Q: What does optB86b-vdW on r2SCAN geometries give for Al on Ta's site in TaN [P-6m2] (remark: not checked against measurements)?
A: The solution energy (against bulk Al and bulk Ta) is 2.49 eV.

Q: What does r2SCAN on r2SCAN+rVV10 geometries give for one Cl2 molecule in amorphous Si40O40N18C10H14 cell representing SiOCN with 11 at.% H (min.-energy site, 1 cell, d(center–nearest atom) = 3.25 Å in pristine glass, min. contact d(Cl···H) = 2.90 Å) (remark: not checked against measurements; the glass is a bond-switching model; for the intact gas, which may also react with the glass)?
A: The solution energy (from the free gas, negative if bound) is -0.15 eV.

Task: estimate the PBEsol on rescaled r2SCAN geometries result for Cl trapped at a vacancy of C in TaC [Fm-3m] (Cl next to 6 Ta and 12 C, including the vacancy's formation, Cl taken from Cl2 gas, removed C referred to the pure element) (remark: not checked against measurements).
Answer: solution energy (without zero-point energy) 3.09 eV and solution energy (with zero-point energy from r2SCAN) 3.14 eV

Q: What does r2SCAN+rVV10 give for one CO molecule in amorphous Si4O5N2 (at one cell's lowest site, centred 2.69 Å from the nearest atom of the undisturbed glass, closest contact C to O 2.78 Å) (remark: not checked against measurements; a learned potential made the glass; for the intact gas, which may also react with the glass)?
A: The solution energy (from the free gas, negative if bound) is -0.15 eV and the zero-point correction to the solution energy is 0.04 eV.